compound  case  theory  remark  result
hydroxylated (-111) surface of monoclinic HfO2 with 2.3 terminal OH/nm² and 2.3 bridging OH/nm²  band of the Hf-O stretch of OH bonded to two Hf (mixed with the bend of OH bonded to two Hf; 2 modes per cell) at the reacting site after the step O-H* + TaCl5 → O-TaCl4* + HCl, lateral cell size 1.3 nm²  DFT (PBEsol)  not checked against measurements; the product may have lower forms; less sure, as it couples to atoms that were held  infrared intensity (per cell, field normal to the surface) 28 km/mol
alpha-cristobalite SiO2 (101) surface carrying 4.9 × 10¹⁴ single silanols/cm²  band of the C-H stretch of CH2 bonded to two C (mixed with the symmetric C-H stretch of CH2 bonded to two C; one mode per cell) at the reacting site after the step O-H* + Ir(EtCp)(cod) → O-Ir(cod)* + EtCpH (cod = 1,5-cyclooctadiene), lateral cell size 1.6 nm²  DFT (PBEsol)  not checked against measurements; another conformer than in r2SCAN+rVV10; the product may have lower forms  infrared intensity (per cell, field normal to the surface) 3.6 km/mol
InGaZnO4 (amorphous, surface OH: 6.9 nm⁻²)  band of the O-H stretch of hydrogen-bonded OH bonded to Ga and In (one mode per cell) at the reacting site after the step O-SiH3* + H2O → O-SiH2(OH)* + H2 (earlier: SiH3(NiPr2) binds at O-H and loses NiPr2 as HNiPr2), lateral cell size 1.2 nm²  rev-vdW-DF2  not checked against measurements; one small patch, and a learned potential made the glass; the product may have lower forms  infrared intensity (per cell, field normal to the surface) 13 km/mol
Si (001) (2×1 phase, H-capped elsewhere)  band of the umbrella of CH3 bonded to Si (one mode per cell) at the reacting site after the step SiH3CH3(g) → SiH3* + CH3* (at the two atoms of one dimer (bare Si and bare Si)), lateral cell size 2.4 nm²  DFT (PBEsol)  not checked against measurements; the product may have lower forms; rough, from few k-points  infrared intensity (per cell, summed over both in-plane directions) 0.3 km/mol
bare Ir(111)  band of the wag of NH2 bonded to two Ir (the higher in wavenumber of 2 such; one mode per cell) at the reacting site after the step N2H4 → NH2* + NH2* (N2H4 dissociates at its N-N bond), 1.0 nm² cell  DFT (PBEsol)  not checked against measurements; the product may have lower forms  infrared intensity (per cell, field normal to the surface) 0.0 km/mol
(2×1)-reconstructed Si0.5Ge0.5(100) surface with each dimer atom capped by a single H  band of the bend of GeH bonded to three Si (2 modes per cell) at the reacting site after the step Si-H* + MoO2Cl2 → Si-MoO2Cl* + HCl, lateral cell size 1.2 nm²  r²SCAN+rVV10  not checked against measurements; one random arrangement of the alloy; the product may have lower forms  infrared intensity (per cell, field normal to the surface) 0.0 km/mol
β-Si3N4(0001) covered with NH2 (6.0 nm⁻²) and NH (6.0 nm⁻²)  band of the rock of CH3 bonded to N (mixed with the antisymmetric N-C stretch of CH3 bonded to N; the 3rd highest in wavenumber of 3 such; 4 modes per cell) at the reacting site after the step N-H* + HfCp(NMe2)3 → N-Hf(C5H5)(NMe2)2* + HNMe2, lateral cell size 1.5 nm²  r²SCAN+rVV10  not checked against measurements; the product may have lower forms  infrared intensity (per cell, field normal to the surface) 2.2 km/mol
bare (0001)-oriented Ru  band of the antisymmetric deformation of CH3 bonded to two Ru (mixed with the umbrella of CH3 bonded to two Ru; the higher in wavenumber of 2 such; one mode per cell) at the reacting site after the step AlMe3 → AlMe2* + Me*, lateral cell size 1.0 nm²  rev-vdW-DF2  not checked against measurements; the product may have lower forms  infrared intensity (per cell, field normal to the surface) 0.2 km/mol
bare (110)-oriented Cu  band of the antisymmetric N-C stretch of CH3 bonded to N (mixed with the rock of CH3 bonded to N; one mode per cell) at the reacting site after the step SiMe3(NMe2) → SiMe3* + NMe2*, lateral cell size 1.1 nm²  rev-vdW-DF2  not checked against measurements; the product may have lower forms  infrared intensity (per cell, field normal to the surface) 0.0 km/mol
hydroxylated α-Al2O3(0001), with 15.3 bridging OH per nm²  band of the twist of CH2 bonded to two C (mixed with the rock of CH3 bonded to C; one mode per cell) at the reacting site after the step O-H* + Ru(EtCp)2 → O-Ru(EtCp)* + EtCpH, 1.4 nm² cell  rev-vdW-DF2  not checked against measurements; the product may have lower forms  infrared intensity (per cell, field normal to the surface) 0.3 km/mol
clean AlN(10-10) slab  band of the C-H stretch of CH3 bonded to N (the 2nd highest in wavenumber of 6 such; 2 modes per cell) at the reacting site after the step Hf(NMe2)4 → Hf(NMe2)3* + NMe2*, lateral cell size 0.9 nm²  HSE06-D3(BJ)  not checked against measurements; this method's intensities are noisy here, and weak ones by twofold or more; the product may have lower forms  infrared intensity (per cell, field normal to the surface) 0.3 km/mol
germanium (100)-(2×1) surface with one OH group and one hydrogen atom per dimer and the groups lined up on one side of the row  band of the N-C stretch of CH2 bonded to C and N (mixed with the C-C stretch of CH3 bonded to C; rock of CH3 bonded to C; 2 modes per cell) at the reacting site after the step O-H* + Hf(NEtMe)4 → O-Hf(NEtMe)3* + HNEtMe, lateral cell size 1.3 nm²  r²SCAN+rVV10  not checked against measurements; the product may have lower forms  infrared intensity (per cell, field normal to the surface) 2.1 km/mol
bare (110)-oriented Mo  band of the rock of CH3 bonded to three Mo (mixed with the symmetric Mo-C stretch of CH3 bonded to three Mo; the lower in wavenumber of 2 such; one mode per cell) at the reacting site after the step NMe2* → NMe* + CH3* (earlier: NMe2 is adsorbed alone), lateral cell size 1.1 nm²  DFT (PBEsol)  not checked against measurements; the product may have lower forms  infrared intensity (per cell, field normal to the surface) 0.0 km/mol